{"formula": "fully H-covered Si(111) surface (one terminal H per first-layer Si)", "case": "band of the antisymmetric Hf-N stretch of N bonded to two C and Hf (mixed with the rock of CH3 bonded to C; one mode per cell) at the reacting site after the step Si-H* + Hf(NEtMe)4 → Si-Hf(NEtMe)3* + HNEtMe, cell covering 1.2 square nanometres", "xc": "rev-vdW-DF2", "remark": "the product may have lower forms", "vibrational frequency in the harmonic approximation [cm⁻¹]": 567}
{"formula": "diamond-cubic Ge", "sg": "Fd-3m", "case": "P on Ge's site next to Si on Ge's site, at the measured lattice, charge +1, C3v symmetry, local vibrational mode: the 2nd highest of 3, 2-fold degenerate", "xc": "RPBE", "harmonic frequency calculated in the 64-atom host supercell with one k-point [cm⁻¹]": 385}
{"formula": "zircon-type ZrSiO₄", "case": "pair made of phosphorus substituting for silicon and nitrogen substituting for oxygen (P_Si–N_O), charge -2, Cs symmetry, local vibrational mode: the highest of 3, mainly a stretch of P-N", "xc": "RPBE at r2SCAN's lattice", "remark": "its lab check passed, but had no case like this; may lie within the host's longitudinal optical band", "vibrational frequency in the harmonic approximation [cm⁻¹]": 1139}
{"formula": "hydroxylated (0001) face of wurtzite-phase ZnO with bridging OH at an areal density of 5.6 nm⁻²", "case": "gain peak (mostly the O-H stretch of weakly hydrogen-bonded OH bonded to three Zn) in the infrared difference spectrum (after less before, reacting groups only, field normal to the surface, 20 cm-1 line width) of the step O-H* + SiMe3(NMe2) → O-SiMe3* + HNMe2, cell covering 1.1 square nanometres", "xc": "r2SCAN+rVV10", "remark": "such values missed their lab check in r2SCAN+rVV10; the slab has an unscreened polarization field; the product may have lower forms", "vibrational frequency in the harmonic approximation [cm⁻¹]": 3810}
{"formula": "p(2×2)-O on Ru(0001) at a quarter monolayer in hcp hollows", "case": "band of the antisymmetric C-H stretch of CH3 bonded to N (mixed with the C-H stretch of CH3 bonded to N; the 3rd highest in wavenumber of 3 such; 2 modes per cell) at the reacting site after the step Hf(NMe2)4 → Hf(NMe2)3* + NMe2*, cell covering 1.0 square nanometres", "xc": "rev-vdW-DF2", "remark": "such values missed their lab check in r2SCAN+rVV10; the product may have lower forms", "intensity-weighted harmonic frequency ΣI_iω_i/ΣI_i [cm⁻¹]": 2867}
{"formula": "α-Al₂O₃", "case": "pair made of carbon substituting for oxygen and carbon substituting for oxygen (C_O–C_O), charge 0, C1 symmetry, local vibrational mode: the only one, mainly a stretch of C-C", "xc": "RPBE at r2SCAN's lattice", "remark": "its lab check passed, but had no case like this", "vibrational frequency in the harmonic approximation [cm⁻¹]": 1186}
{"formula": "bare hexagonal La₂O₃(0001)", "case": "band of the rock of CH3 bonded to Si (the higher in wavenumber of 2 such; 2 modes per cell) at the reacting site after the step SiMe3(NMe2) → SiMe3* + NMe2*, cell covering 1.2 square nanometres", "xc": "r2SCAN+rVV10", "remark": "such values missed their lab check in r2SCAN+rVV10; the product may have lower forms", "intensity-weighted harmonic frequency ΣI_iω_i/ΣI_i [cm⁻¹]": 850, "harmonic freq. (deuterated, H → D) [cm⁻¹]": 734}
{"formula": "4H-SiC(0001), with one H on each top Si atom", "case": "band of the symmetric Hf-N stretch of N bonded to two C and Hf (mixed with the rock of CH3 bonded to N; symmetric N-C stretch of CH3 bonded to N; one mode per cell) at the reacting site after the step Si-H* + Hf(NMe2)4 → Si-Hf(NMe2)3* + HNMe2, 1.0 nm² cell", "xc": "DFT (PBEsol)", "remark": "the product may have lower forms", "vibrational frequency in the harmonic approximation [cm⁻¹]": 529}
{"formula": "NH₂/H-terminated AlN(101̄0) (one NH₂ on each surface Al, one H on each surface N)", "case": "band of the Al-N stretch of NH2 bonded to Al (mixed with the motion of the slab's own bonds; the lower in wavenumber of 2 such; 5 modes per cell) at the reacting site before the step N-H* + MoO2Cl2 → N-MoO2Cl* + HCl, cell covering 0.9 square nanometres", "xc": "rev-vdW-DF2", "intensity-weighted harmonic frequency ΣI_iω_i/ΣI_i [cm⁻¹]": 696}
{"formula": "a-InGaZnO₄ terminated by OH at an areal density of 6.9 nm⁻²", "case": "band of the bend of OH bonded to Al and In (the higher in wavenumber of 2 such; one mode per cell) at the reacting site before the step O-H* + O-AlCl2* → (O)2AlCl* + HCl (earlier: AlCl3 monomer binds at O-H and loses Cl as HCl), cell covering 1.2 square nanometres", "xc": "DFT (PBEsol)", "remark": "such values missed their lab check in r2SCAN+rVV10; one small patch, and a learned potential made the glass; other bonds also changed, which the equation doesn't show", "vibrational frequency in the harmonic approximation [cm⁻¹]": 1222}
{"formula": "CuAu-I ordered InGaAs₂", "case": "pair made of tin substituting for indium and carbon substituting for arsenic (Sn_In–C_As), In and Ga in alternate (001) planes (the real alloy is mostly random), charge 0, Cs symmetry, local vibrational mode: the highest of 3", "xc": "RPBE at r2SCAN's lattice", "harmonic frequency calculated in the 64-atom host supercell with one k-point [cm⁻¹]": 535}
{"formula": "a-SiO₂ terminated by OH at an areal density of 4.1 nm⁻²", "case": "gain peak (mostly the wag of CH2 bonded to two C) in the infrared difference spectrum (after less before, reacting groups only, field normal to the surface, 20 cm-1 line width) of the step O-H* + O-Si(nPr)Cl2* → (O)2Si(nPr)Cl* + HCl (earlier: Si(nPr)Cl3 binds at O-H and loses Cl as HCl), cell covering 1.5 square nanometres", "xc": "r2SCAN+rVV10", "remark": "such values missed their lab check in r2SCAN+rVV10; one small patch, and a learned potential made the glass; the product may have lower forms", "vibrational frequency in the harmonic approximation [cm⁻¹]": 1368}
{"formula": "hydroxylated m-HfO₂(1̄11) with 2.3 terminal and 2.3 bridging OH groups per nm²", "case": "band of the C-C stretch of CH3 bonded to C (one mode per cell) at the reacting site after the step O-H* + ZnEt2 → O-ZnEt* + C2H6, cell covering 1.3 square nanometres", "xc": "r2SCAN+rVV10", "remark": "such values missed their lab check in r2SCAN+rVV10; the product may have lower forms", "vibrational frequency in the harmonic approximation [cm⁻¹]": 993, "harmonic freq. (deuterated, H → D) [cm⁻¹]": 866}
{"formula": "β-phase Si₃N₄ (0001) surface with areal densities of 6.0 NH₂/nm² and 6.0 NH/nm²", "case": "band of the free N-H stretch of hydrogen-bonded NH2 bonded to Hf and Si (one mode per cell) at the reacting site before the step N-HfCl2(NH2)* + NH3 → N-HfCl(NH2)2* + HCl (earlier: HfCl4 binds at N-H and loses Cl as HCl, then NH3 replaces the grafted group's Cl with NH2, releasing HCl), cell covering 1.5 square nanometres", "xc": "r2SCAN+rVV10", "remark": "such values missed their lab check in r2SCAN+rVV10", "vibrational frequency in the harmonic approximation [cm⁻¹]": 3447, "harmonic freq. (deuterated, H → D) [cm⁻¹]": 2523}
{"formula": "wurtzite GaN", "case": "pair made of beryllium substituting for gallium and aluminum substituting for gallium (Be_Ga–Al_Ga), charge 0, Cs symmetry, local vibrational mode: the 4th highest of 8, in a phonon gap", "xc": "r2SCAN meta-GGA", "remark": "its lab check passed, but had no case like this", "vibrational frequency in the harmonic approximation [cm⁻¹]": 449}
{"formula": "cubic BAs", "case": "pair made of silicon substituting for boron and carbon substituting for arsenic (Si_B–C_As), charge 0, C3v symmetry, local vibrational mode: the 2nd highest of 9, 2-fold degenerate", "xc": "r2SCAN meta-GGA", "remark": "may lie within the host's longitudinal optical band", "vibrational frequency in the harmonic approximation [cm⁻¹]": 746, "harmonic frequency calculated in the 64-atom host supercell with one k-point [cm⁻¹]": 767}
{"formula": "bare (100)-oriented Cu", "case": "band of the antisymmetric C-H stretch of CH3 bonded to N (2 modes per cell) at the reacting site after the step SiMe3(NMe2) → SiMe3* + NMe2*, cell covering 1.0 square nanometres", "xc": "r2SCAN+rVV10", "remark": "such values missed their lab check in r2SCAN+rVV10; the product may have lower forms", "intensity-weighted harmonic frequency ΣI_iω_i/ΣI_i [cm⁻¹]": 2990, "ν_anh (Morse estimate) [cm⁻¹]": 2837, "harmonic freq. (deuterated, H → D) [cm⁻¹]": 2215}
{"formula": "Ir(111) with 0.25 ML of O in fcc hollows, (2×2)", "case": "band of the skeletal bend at C bonded to three C and Ru (mixed with the skeletal bend at CH bonded to two C and Ru; the 3rd highest in wavenumber of 4 such; 2 modes per cell) at the reacting site after the step Ru(EtCp)2 → C14H17Ru* + H* (Ru(EtCp)2 dissociates at a C-H bond of an ethyl's CH3), cell covering 1.0 square nanometres", "xc": "r2SCAN+rVV10", "remark": "such values missed their lab check in r2SCAN+rVV10; the product may have lower forms", "intensity-weighted harmonic frequency ΣI_iω_i/ΣI_i [cm⁻¹]": 598, "harmonic freq. (deuterated, H → D) [cm⁻¹]": 535}
{"formula": "zinc-blende BN", "case": "pair made of a hydrogen interstitial and magnesium substituting for boron (Hᵢ–Mg_B), charge 0, nearly C3v symmetry, local vibrational mode: the only one, mainly a stretch of N-H", "xc": "RPBE at r2SCAN's lattice", "vibrational frequency in the harmonic approximation [cm⁻¹]": 3475}
{"formula": "cubic diamond (C)", "case": "pair made of the carbon self-interstitial and a substitutional tin impurity (Cᵢ–Sn_C), charge -1, Cs symmetry, local vibrational mode: the 3rd highest of 5 found about its light atoms, mostly of atoms other than the defect's C", "xc": "r2SCAN meta-GGA", "remark": "the defect has a further local mode, which wasn't calculated", "vibrational frequency in the harmonic approximation [cm⁻¹]": 1511}
{"formula": "bare (110)-oriented Mo", "case": "band of the rock of CH3 bonded to Si (mixed with the rock of CH3 bonded to Mo and Si; the lower in wavenumber of 2 such; one mode per cell) at the reacting site before the step Cl* + SiMe3* → SiMe3Cl (earlier: SiMe3Cl dissociates at its bond to Cl), cell covering 1.1 square nanometres", "xc": "rev-vdW-DF2", "remark": "such values missed their lab check in r2SCAN+rVV10", "vibrational frequency in the harmonic approximation [cm⁻¹]": 710}
{"formula": "2H-WSe₂", "sg": "P6₃/mmc", "case": "pair made of a hydrogen interstitial and oxygen substituting for selenium (Hᵢ–O_Se), 2H polytype, at the measured lattice, charge +1, C3v symmetry, local vibrational mode: the highest of 4, mainly a stretch of O-H", "xc": "HSE06 hybrid DFT", "vibrational frequency in the harmonic approximation [cm⁻¹]": 3705}